Simulation summary

Compound & Space group & Case & experiment & Method & Remark & Result \\
\hline
trigonal Mg$_8$S$_4$Se$_3$Te & No. 156 & - & - & r2SCAN & - & volume 25.2 Å³/atom \\
WSSe & - & 2D sheet, +1.5% in-plane biaxial strain & - & PBEsol & without LO-TO splitting & top optical phonon 412 cm-1 \\
hexagonal MoCr$_4$NbC$_6$ & No. 187 & lattice parameters set to NbW$_4$MoC$_6$ values & - & PBEsol & - & mean distance to the nearest neighbour 2.165 Å; mean distance from the Cr site to its 6 nearest neighbours 2.153 Å \\
Fe2PtNi5 & Pmm2 & +3% uniaxial strain along [001] & - & PBEsol & - & volume 11.4 Å³/atom \\
β-AlNi & - & - & formation enthalpy -28.3 kcal/mol (CsCl type, 298 K) & r2SCAN & - & energy of formation -0.68 eV/atom \\
ZnPbSe2 & P4mm & on the lattice of ZnPbS2 & - & r2SCAN & - & density of states within about 0.2 eV of the Fermi level 0.188 states/eV per atom; mean Fermi velocity 5.627 10⁵ m/s \\
tetragonal SnHfO$_4$ & No. 115 & at 20 GPa & - & GW (G₀W₀@PBE) & - & calculated band gap 3.51 eV \\
AgS3 & Im-3m & - & - & PBEsol & - & volume 16.6 Å³/atom \\
monoclinic GeSi$_3$ & No. 10 & (100) biaxial strain, ε = -0.8% & - & r2SCAN0 & - & calculated band gap 1.83 eV \\
C15 PbAu$_2$ & - & (110) biaxial strain, ε = +2.4% & - & SevenNet-0 (machine-learned potential) & - & energy relative to the unstrained cell 4.860 meV/atom; mean in-plane stress, positive in tension 1.471 GPa \\
monoclinic Ga$_3$SeS$_2$ & No. 12 & (010) biaxial strain, ε = -0.8% & - & HSE06@PBE & - & calculated band gap 2.03 eV \\
ScAlO3 & R3c & - & - & RPBE & - & hole mass (harmonic mean over directions) 1.125 m_e \\